{"formula": "C2 La2 Li1 O12 V3", "sg": "P-1, triclinic", "xc": "r2SCAN", "average volume per atom [A^3/atom]": 11}
{"formula": "Cu10 O29 W8", "sg": "Fmm2, orthorhombic", "xc": "HSE06", "average volume per atom [A^3/atom]": 14}
{"formula": "Al2 Cr3 Mn1", "sg": "P4mm, tetragonal", "xc": "r2SCAN", "average volume per atom [A^3/atom]": 14}
{"formula": "PtTi2O6", "sg": "Pnnm", "xc": "r2SCAN", "average volume per atom [A^3/atom]": 11}
{"formula": "As1 Be2 N3", "sg": "Cmc21, orthorhombic", "xc": "r2SCAN+rVV10", "average volume per atom [A^3/atom]": 9}
{"formula": "Nb3N2", "sg": "P63/mcm", "xc": "r2SCAN", "average volume per atom [A^3/atom]": 12}
{"formula": "Cu5Si2S", "sg": "P21/m", "xc": "r2SCAN", "average volume per atom [A^3/atom]": 14}
{"formula": "Cr6 Cu7 Ga1 O14", "sg": "R-3, rhombohedral", "xc": "r2SCAN+U", "average volume per atom [A^3/atom]": 11}
{"formula": "Al4 Co1 Fe1", "sg": "C2/m, monoclinic", "xc": "r2SCAN", "average volume per atom [A^3/atom]": 13}
{"formula": "Cu4 Fe1 O6 Ti1", "sg": "C2/m, monoclinic", "xc": "r2SCAN+U", "average volume per atom [A^3/atom]": 12}
{"formula": "B2 Co3", "sg": "P63/mmc, hexagonal", "xc": "r2SCAN", "average volume per atom [A^3/atom]": 9}
{"formula": "Cu4 O1", "sg": "Imma, orthorhombic", "xc": "r2SCAN", "average volume per atom [A^3/atom]": 11}